DFT results

- amorphous SiO2 with 4.1 OH groups/nm², C atom (in C8H20HfO4; bonded to 2 H, O and C; C-O 1.41 Å, C-C 1.52 Å; one of 3 alike) of reacted Hf(OEt)4 (split into C6H15HfO3 (on O) and C2H5O (on Si)), coverage = 0.34/nm2: HSE06 ΔSCF on r²SCAN+rVV10 geometries (remark: its lab check passed, but had no case like this; one small patch, and a learned potential made the glass; the surface is metastable, as it has a lower form; other products may be lower) core-level C 1s binding energy (from the vacuum level of the adsorbate-free surface, calibrated to one measured line) 291.40 eV